Computed values

We ran DFT-PBE on ordered HgS0.5Se0.25Te0.25 (space group P1) (P1 order with 58% unlike pairs) and found that its relative energy vs. the Cm ordering with 46% heteroatomic pairs is -7.266 meV atom⁻¹.